Simulation summary

At the PET-OMat-S (machine-learned potential) level, CrB₃ in R3̄m shows a minimum optical phonon frequency ω_min at the Γ point (imaginary modes negative) of 278.3 cm-1.

According to DFT-PBEsol, NaGdSe₂ in R3̄m (under biaxial strain of -2.4% in the (0001) plane) has a minimum optical phonon frequency ω_min at the Γ point (imaginary modes negative) of 111.8 cm-1.

At the DFT-r2SCAN level, Sr₃CaSe₈ in P2 ([001] axis strained uniaxially by +1.6%) shows a minimum optical phonon frequency ω_min at the Γ point (imaginary modes negative) of 53.57 cm-1.

At the DFT-r2SCAN level, tetragonal potassium azide ([100] axis strained uniaxially by -3%) shows a minimum optical phonon frequency ω_min at the Γ point (imaginary modes negative) of 104.0 cm-1, an orientationally averaged electronic relative permittivity εr,∞ of 2.497 and a long-wavelength index of refraction (isotropic average) of 1.580. Measurements on unstrained KN3 (I4/mcm) find an electronic permittivity of 2.3.

At the r2SCAN+D3(BJ) level, Mg2ZrO4 in Imma shows a minimum optical phonon frequency ω_min at the Γ point (imaginary modes negative) of 95.12 cm-1, an orientationally averaged electronic relative permittivity εr,∞ of 3.446 and a long-wavelength index of refraction (isotropic average) of 1.856.

At the DFT-PBEsol level, MgZn₃Se₄ in P4̄3m shows a minimum optical phonon frequency ω_min at the Γ point (imaginary modes negative) of 67.89 cm-1, an orientationally averaged electronic relative permittivity εr,∞ of 6.649, a directionally averaged lattice thermal conductivity κL at room temperature of 12.17 W/m-K, an orientation-averaged phonon thermal conductivity at room temperature for isotopically pure material of 12.67 W/m-K, a long-wavelength index of refraction (isotropic average) of 2.579 and a birefringence Δn (ne − no) of 0.000.

At the DFT-PBEsol level, Mo₄Ru₃Al in P4/mmm shows a minimum optical phonon frequency ω_min at the Γ point (imaginary modes negative) of 75.68 cm-1, an ab-plane electron-phonon resistivity at room temperature of 19.46 uOhm cm, an e-ph resistivity at room temperature (I ∥ c) of 78.96 uOhm cm, an electron-phonon coupling constant λ of 1.054 and an electron mean free path at room temperature of 3.502 nm.

According to HSE06+D3(BJ), OsOBr₂ in Immm has a minimum optical phonon frequency ω_min at the Γ point (imaginary modes negative) of 91.26 cm-1.